Task: estimate the HSE06 result for CrNb2CN2 (space group Immm).
Answer: mean density of states in a window of roughly ±0.4 eV centred on E_F 0.293 states/eV per atom and largest atomic spin magnetic moment 2.544 μ_B

Q: What does HSE06 give for CuAuAg4 (space group C2/m, No. 12)?
A: The mean density of states in a window of roughly ±0.2 eV centred on E_F is 0.224 states/eV per atom, the isotropic shear modulus μ (Hill approximation) is 24.98 GPa, the isotropic Young's modulus in the Voigt–Reuss–Hill (VRH) scheme is 69.24 GPa, the VRH Poisson's ratio is 0.386, the isotropic aggregate V_P is 3.436 km/s and the transverse sound velocity v_t of the polycrystalline aggregate is 1.482 km/s.

Q: What does PBEsol give for MgPO3 (space group R-3)?
A: The lowest zone-center optical phonon frequency (negative if imaginary) is -257.9 cm-1, the direction-averaged optical dielectric constant is 5.084, the polarization-averaged long-wavelength refractive index is 2.255 and the birefringence (n_e − n_o) is -0.079.

Task: estimate the r²SCAN+D3(BJ) result for barium zinc oxysulfide (BaZnOS) (space group P63mc, No. 186).
Answer: ΔE_f -2.04 eV atom⁻¹